First-principles data

half-Heusler ScPdSb [F-43m], holes by r²SCAN + SOC (remark: The undoped crystal's own electrons and holes change the coefficient by 10 μV/K or more up to 10¹⁸ per cm³ at 300 K, up to 10¹⁹ at 600 K and up to 10²⁰ at 900 K, and the second set's often at heavier doping and lower temperature too. Those values hang on the gap, and on giving electrons and holes the same relaxation time. HSE06 gives these bands a gap of 0.40 eV) => peak thermoelectric power factor per relaxation time at 300 K for a thermopower magnitude of 100 μV/K or more 6.5 ×10¹⁰ W/(m K² s), peak thermoelectric power factor per relaxation time at 600 K for a thermopower magnitude of 100 μV/K or more 22 ×10¹⁰ W/(m K² s)
PbMgF6 [R-3] by DFT-r2SCAN => maximum phonon wavenumber 607 1/cm, highest longitudinal-optic mode frequency at the Brillouin zone centre 607 1/cm, arithmetic mean of the phonon frequencies 275 1/cm, T_D derived from the average phonon frequency 528 K, largest gap in the vibrational density of states (VDOS) 71 1/cm, zero-point vibrational energy 51.2 meV per atom